MS-PBEl run on Fe-Ni-Al compound Fe4NiAl3 in Cmmm (remark: doubtful: it includes the strain energy of another functional's geometry) finished: ΔE_mix vs. Cmmm Fe5Al3 and Cmmm Ni5Al3 = 144.2 meV per atom